Compound, Symmetry, Case, Functional, Remark, Result, measured
Rb2VF2Br4, I4/mmm, -, r²SCAN, -, magnetic moment 0.11 μB/atom, -
Rb2NaIrBr6, P-3m1, "(10-10) surface, 19.1 Å film", HLE17, -, electron affinity 4.32 eV, -
3R-ScCuO2(11-20) surface, -, t_film = 6.4 Å, r²SCAN+D3(BJ)-ATM, -, surface energy 1.30 J/m2, -
Mg3RuPd2Ge3, P-62m, -, optB88-vdW, -, calculated band gap 0.00 eV, -
PtPd5GeSi2(010) surface, Amm2, t_film = 5.6 Å, PBEsol+DMFT, -, largest lasting moment of a d shell in the paramagnet 0.011 μB; largest instantaneous moment of a d shell 0.744 μB; mass enhancement of the quasiparticles 1.014, -
Mg5AgSn4(110) surface, P4/mmm, t_film = 4.7 Å, r²SCAN, -, surface energy 0.53 J/m2, -
Ca2VO4, Pbam, -, r²SCAN+D3(BJ)-ATM, -, magnetic moment 0.14 μB/atom, -
LaPt2SnP, Cmme, -, mBEEF, "doubtful: the average over energy may be far from the value at the Fermi level itself, and can even change the other way", density of states within about 0.4 eV of the Fermi level 0.467 states/eV per atom, -
SrMg2Zn2In2, R-3m, "neutral strontium-site vacancy, 49 atoms/cell", HSE, -, density of states within about 0.4 eV of the Fermi level 0.263 states/eV per atom, -
Sc4GeS3, I4/mmm, -, vdW-DF-C09, doubtful: it includes the strain energy of another functional's geometry, formation energy -1.92 eV/atom, -
MgZn2Te3, Cmc21, "neutral magnesium-site vacancy, 24 atoms/cell", RS-DDH, -, calculated widest gap near the Fermi level 1.751 eV; calculated gap between filled and empty levels 0.000 eV, -
Cs3Rb2CuBiSb, R3m, -, GGA-PBEsol, -, volume 41.4 Å³/atom, -
Sc4RhPt2Pd, R-3m, "neutral scandium-site vacancy (next to 3 Pd, 4 Pt and 1 Rh), 32-atom supercell, referenced to the pure elements", r²SCAN, -, formation energy 2.79 eV, -
wurtzite ZnTe, -, -, r²SCAN, -, lattice constant a 4.312 Å; lattice constant c 7.100 Å, "a = 4.31, c = 7.09 Å (hexagonal high-temperature form, high-temperature form, above 430 C)"
Ta2Pd9Te, P4/mmm, -, MS-B86bl, -, density of states within about 0.4 eV of the Fermi level 0.441 states/eV per atom, -
Pu2SbP, P4/mmm, -, r²SCAN, -, magnetic moment 2.50 μB/atom, -